Calculated properties

orthorhombic AsBeGaTe (I2_12_12_1) was studied in r²SCAN+rVV10, where its cell volume per atom equals 22.5 Å³ per atom. Within HSE06, tetragonal CaCdO2 (P4/mmm) is found to have an E_form of -2.03 eV/atom. Sc2VO5 (Cmcm) was studied in HSE06, where its calculated energy band gap equals 2.68 eV. Within r2SCAN, PrNiSn2 (Cmcm) (remark: 4f moments left out) is found to have a magnetic moment per atom of 0.00 μB per atom.